{"formula": "Si(111) whose top-layer Si atoms each carry one H", "case": "etch step (*Si)SiH2Cl → *SiH + SiHCl(g) (SiHCl leaving), simulation cell with a 1.15 nm² cross-section parallel to the surface", "xc": "ωB97M-V//r2SCAN+rVV10 with a CCSD(T) cluster correction", "remark": "r2SCAN+rVV10 missed its lab check on barriers; the products lie above the transition state; the saddle covers only part of the step", "activation energy [eV]": 1.96, "overall activation energy with desorption included, taken as the largest climb from any state to a later one [eV]": 2.37}
{"formula": "(101) surface of α-cristobalite SiO₂ with an areal chlorine density of 4.9 nm⁻²", "case": "reaction Mo(CO)6 → Mo(CO)5* + CO, cell footprint 1.63 nm²", "xc": "rev-vdW-DF2//r2SCAN+rVV10", "remark": "r2SCAN+rVV10 missed its lab check on barriers", "activation barrier relative to the adsorbed state [eV]": 1.50, "apparent barrier (transition state vs. separated reactants) [eV]": 1.14}
{"formula": "otherwise H-covered Si(110)", "case": "reaction I* + H* → HI(g) (recombinative desorption) at two bonded surface atoms (Ge-I and Ge-H), 1.25 nm² cell", "xc": "RPBE//r2SCAN+rVV10", "remark": "r2SCAN+rVV10 missed its lab check on barriers", "activation energy [eV]": 1.74, "reverse barrier from the adsorbed products [eV]": 0.03, "overall reaction barrier, maximum energy rise from any state to a subsequent state, including product desorption [eV]": 1.74}